Calculated properties

CH3Br adsorbed on Si-terminated tetragonal MoSi2(112) by rev-vdW-DF2 -> minimum adsorbate–surface Br–Si distance 2.88 Å, maximum C-H bond length within the adsorbate 1.10 Å, adsorbate C–Br bond length 1.97 Å
Ge(100)-(2×1), with one Cl on each dimer atom, etch step (*Ge)2(*GeCl)GeCl + HF(g) → (*Ge)2GeClF + *GeHCl (HF breaking the Ge-Ge dimer bond), 1.28 nm² cell by transition-state theory on r2SCAN+rVV10 (remark: this method missed its lab check on barriers) -> log10 reaction rate (s⁻¹ per free site, from gas, 1 Torr, 25 °C) -16.9, log10 reaction rate (s⁻¹ per free site, from gas, 1 Torr, 250 °C) -8.3, log10 reaction rate (s⁻¹ per free site, from gas, 1 Torr, 600 °C) -3.7, decadic logarithm of the barrier-crossing rate constant in s⁻¹ from the adsorbed state at 25 °C -11.4, decadic logarithm of the barrier-crossing rate constant in s⁻¹ from the adsorbed state at 250 °C -1.1, decadic logarithm of the barrier-crossing rate constant in s⁻¹ from the adsorbed state at 600 °C 4.4
amorphous InZnO_x (In/Zn = 1/1), O atom (bonded to 1 In and 3 Zn at 1.90 to 2.18 Å), undefected host, quenched structure no. 2 by LAK on r2SCAN geometries (remark: such values missed their lab check; a learned potential made the glass) -> ¹⁷O quadrupole coupling constant (C_Q) 1.31 MHz
gaseous AlCl(PH3), name: chloro(phosphine)aluminium by ωB97M-V without VV10//ωB97X-D3(BJ) -> net dipole moment 2.36 D
amorphous GaZnO_x (Ga/Zn = 1/5), Ga atom (bonded to 4 O at 1.79 to 1.94 Å) (the lower in coupling of 2 such), undefected host, quenched structure no. 2 by r²SCAN (remark: such values missed their lab check; a learned potential made the glass) -> C_Q (e²qQ/h) of ⁷¹Ga -22.6 MHz, EFG tensor asymmetry 0.63
dissociation of adsorbed SiHCl into adsorbed SiH and Cl on Mo(321) by r2SCAN+rVV10//rev-vdW-DF2 (remark: not checked against measurements) -> ΔrE for separately adsorbed species -1.32 eV
free pair of neutral ruthenium and iridium atoms, spin-polarized (unrestricted), lowest state found by scalar-relativistic r2SCAN -> total spin squared ⟨S²⟩ at an interatomic distance of 1.5 Å 0.75, total spin squared ⟨S²⟩ at an interatomic distance of 1.6 Å 0.76, total spin squared ⟨S²⟩ at an interatomic distance of 1.8 Å 1.29, total spin squared ⟨S²⟩ at an interatomic distance of 2 Å 8.80
non-crystalline SiBCN with 8 atom % H (represented by Si₂₈B₂₄N₅₄C₈H₁₀), reaction B-N + H2 → B-H + H-N of one molecule with one B-N bond, at one 1.4 Å bond picked as typical, with the attacked B bonded to 2 N and 1 C, and the leaving N to 1 H, 1 B and 1 Si at angles of 120° and 123° to the bond by PBE0-D3(BJ) on r2SCAN+rVV10 geometries (remark: the glass is a bond-switching model; this glass's gap and easiest reactions may be those of defects) -> computed zone-center band gap of the bare supercell before adding the molecule 4.09 eV, computed cell bandgap at the Γ point with the molecule adjacent, prior to reaction 4.08 eV
the gas-phase dissociative ionization e⁻ + Mg(NMe2) → Mg + NMe2⁺ + 2 e⁻ by PBE0-D3(BJ)//ωB97X-D3(BJ) (remark: not checked against measurements; a ground state's spin is unsure; the ion is taken intact, though it has a lower isomer) -> thermochemical threshold Eth(0 K) 9.92 eV
near-interface Ge dangling bond backed by three Ge, Al₂O₃ on Ge(001), 0.5 Å into the Ge from interface 2, the lower (001) face of Ge against Al2O3, Fermi level at the VBM of Ge, against H2 molecules by HISS (remark: one site in one model; not checked against measurements) -> defect formation energy from the H-passivated site, charge state +1 1.03 eV, defect formation energy from the H-passivated site, charge state 0 0.83 eV, defect formation energy from the H-passivated site, charge state -1 1.20 eV
electron-capture-induced dissociation of vapor-phase Pd(OH) into OH and Pd⁻ by CCSD(T)//ωB97X-D3(BJ) (remark: not checked against measurements) -> thermochemical threshold Eth(0 K) 1.79 eV
wurtzite AlN doped with 33.3% Lu on the cation sites, stress-free, Al₃₂Lu₁₆N₄₈ SQS supercell, one configuration, monodomain by r2SCAN+rVV10 -> piezoelectric tensor component e33 at fixed internal coordinates -0.49 C/m2, ion-relaxation contribution to e33 2.65 C/m2, clamped-ion elastic stiffness constant c33 369 GPa
[Hg(H₂O)₆]²⁺ + C₂H₃O₂⁻ = [Hg(C₂H₃O₂)(H₂O)₃]⁺ + 3 H₂O (aqueous), ligand, in any protonation state: acetate by r2SCAN-D4/SMD//B3LYP-D4 with 12 explicit outer waters (remark: the same calculation in ωB97M-V/SMD missed its lab check; the method's mean absolute error on like measurements is 1.9 log units; a structure keeps a stray imaginary mode) -> log10 of the complex formation constant at 25 °C 2.7
1T-RhTe₂, DFT-r2SCAN optimised crystal structure by PBEsol + Boltzmann transport with a constant mean free path (remark: not checked against measurements; without dispersion, so weakly bound layers or chains may lie too far apart) -> transverse orbital magnetoresistance Δρ/ρ at Bλ = 100 T nm (averaged over three axes) 0.79 %, transverse orbital magnetoresistance Δρ/ρ at Bλ = 1000 T nm (averaged over three axes) 25 %, ordinary (orbital) longitudinal magnetoresistance averaged over three axes at a field–mean-free-path product of 100 T nm 0.59 %, ordinary (orbital) longitudinal magnetoresistance averaged over three axes at a field–mean-free-path product of 1000 T nm 24 %
amorphous SiO₂ with 4.1 OH per 100 Å² of surface, reaction O-H* + SiCl4 → O-SiCl3* + HCl, 1.45 nm² surface unit cell by HSE06-D3(BJ)//r2SCAN+rVV10 (remark: r2SCAN+rVV10 missed its lab check on barriers; one patch of a glass that a learned potential made; the adsorbed and transition states count from slightly different forms of the surface; the slab has a lower form) -> barrier height measured from the adsorbed state 1.26 eV
cubic TaC (Fm3̄m), vacancy-mediated migration of Cu, on the Ta sublattice, in a pair with one Ta vacancy by RPBE on r2SCAN geometries (remark: the same calculation in r2SCAN missed its lab check) -> Q at fixed vacancy concentration 4.08 eV
Al single atom on suspended monolayer h-BN with a single V_N defect, landing site for approach from below by r2SCAN+rVV10 (remark: this method missed its lab check) -> height above the mid-plane of the sheet -1.87 Å
bare TiN(100), Cl atom (bonded to Ta) of intact adsorbed TaCl5, coverage 0.86 per nm² by RPBE ΔSCF on r2SCAN+rVV10 geometries (remark: its lab check passed, but had no case like this; a charge-transfer final state, so the main line may lie higher) -> binding energy Eb of the chlorine 2p3/2 level with respect to the Fermi energy after calibration to one experimental line 197.98 eV
wurtzite GaN with Ca on 12.5% of the cation sites and compensating vacancies on 4.17% of the N sites, fully relaxed Ga₄₂Ca₆N₄₆ supercell, one special quasi-random structure by r²SCAN (remark: the same calculation in r2SCAN+rVV10 missed its lab check; the gap is narrow, which makes responses unsure) -> electronic dielectric constant in the basal plane 6.21, optical dielectric constant along the c-axis 6.33
amorphous InGaZnO_x (In/Ga/Zn molar ratio 1/3/6), Zn atom (bonded to 5 O at 1.95 to 2.31 Å), undefected host, quenched structure no. 2 by r²SCAN (remark: such values missed their lab check; a learned potential made the glass; the sign means little, as η is near 1) -> ⁶⁷Zn C_Q -11.3 MHz, EFG tensor asymmetry 0.92
Co(0001) with one in four surface atoms substituted by Mo by RPBE (remark: the added element's arrangement is assumed) -> work function 4.81 eV
wurtzite BeO, defect pair of a vacancy on the Be sublattice and B replacing Be, C1 geometry, q = +1 by PBEsol at r2SCAN's lattice -> d_min(B–O) at the defect 1.429 Å
gas-phase reaction SiH3F → SiH2F + H by r2SCAN-D4//PBE0-D3(BJ) -> bond-breaking enthalpy at 298 K 374.3 kJ/mol
P4mm BaTiO₃(001) ferroelectric capacitor with RuO₂-terminated SrRuO₃(001) top and bottom electrodes in short circuit, 17 cation layers, BaO-terminated, cubic perovskite SrRuO₃ strained to match the film, abrupt interfaces, single domain by r2SCAN+rVV10 (remark: this method missed its lab check; sensitive to spin; includes any change in the interface's bonding) -> electron barrier change ΔΦn upon polarization switching (away from the electrode minus toward it) 0.76 eV, thick-film-scaled ΔΦB for electrons (P away from electrode − P toward electrode) 1.31 eV, effective interfacial screening length 0.168 Å
interstitial F in amorphous In-Ga-Zn oxide (In:Ga:Zn = 1:1:4), at a site where it rests at charge -1 as a fluoride ion, with F bonded to Ga at 2.00 Å, Zn at 2.14 Å, Zn at 2.50 Å, Fermi level at the conduction band minimum, against ½F2 by DD-PBE0 (remark: a learned potential made the glass; not checked against measurements; one site in one model) -> defect formation energy, q = -1 -3.51 eV
Ga₂O₃ in the amorphous phase, O atom (neighbours Ga at 1.82 Å (which has 4 O), Ga at 1.89 Å (4 O), Ga at 2.11 Å (5 O); 2.31 Å from the defect) at an O vacancy (charge +2; the missing O was bonded to 4 Ga; nearest metals Ga at 2.1 Å, Ga at 2.2 Å, Ga at 2.3 Å, Ga at 2.4 Å and Ga at 3.3 Å), 1 eV broadening, energies calibrated against the measured ZnO peak by r2SCAN with a full core hole (remark: not checked against measurements; a learned potential made the glass) -> maximum cross-section σ_max of the 1st of 3 O K-edge absorption peaks 1.33 Mb, O K-edge XAS peak cross-section (peak 2 of 3) 0.88 Mb, O K-edge XANES intensity at the top of peak 3 of 3 (as a cross section) 0.37 Mb
gas-phase ion-pair formation e⁻ + AsMe2(iPr) → AsMe(iPr)⁺ + CH3⁻ + e⁻ by ωB97M-V//ωB97X-D3(BJ) (remark: not checked against measurements) -> thermochemical threshold Eth(0 K) 10.04 eV
threefold-coordinated C atom (Si_3≡C•) near the interface of SiO₂ on polar 4H-SiC faces, 0.8 Å into the 4H-SiC from interface 2, the C face, (000-1), of 4H-SiC against SiO2, total charge 0, reaction: among the atoms of C• + HCl, a step that breaks Cl-H and forms Si-Cl and O-H by r2SCAN+rVV10 (remark: one path at one site in one model; not checked against measurements) -> initial-state energy on the reaction path, measured from the bare neutral dangling bond and isolated HCl -0.17 eV, EFS − E(DB⁰) − E(HCl, gas) 1.09 eV, energy of the separated products relative to the separated reactants 2.60 eV
gaseous SeI2, name: selenium diiodide by r2SCAN-D4//ωB97X-D3(BJ) (remark: not checked against measurements; probably a little low, as the bonds to iodine come out too short) -> vertical EA 1.56 eV, anion VDE 3.20 eV
the 180° domain wall on (11-20) in wurtzite Al0.917Mg0.042Zr0.042N, the armchair inversion boundary, one random arrangement of 240 sites by PBEsol on r2SCAN+rVV10 geometries (remark: not checked against measurements) -> domain wall formation energy (DWE) 264 mJ/m², average domain wall migration barrier per unit area for a one-step advance of a flat wall 261 mJ/m²
gas-phase dissociative electron attachment e⁻ + PMe2(NHMe) → PMe(NHMe)⁻ + CH3 by ωB97M-V//ωB97X-D3(BJ) (remark: not checked against measurements) -> thermochemical threshold Eth(0 K) 2.57 eV
hydroxylated (1̄11)-oriented monoclinic HfO₂ surface with 2.3 × 10¹⁴ terminal and 2.3 × 10¹⁴ bridging OH per cm², band of the antisymmetric Hf-O stretch of O bonded to two Hf (mixed with the antisymmetric Hf-O stretch of O bonded to three Hf; one mode per cell) at the reacting site after the step O-H* + O-HfCl3* → (O)2HfCl2* + HCl (earlier: HfCl4 binds at O-H and loses Cl as HCl), 1.3 nm² supercell by PBEsol (remark: the product may have lower forms) -> average length of the stretching bonds 1.899 Å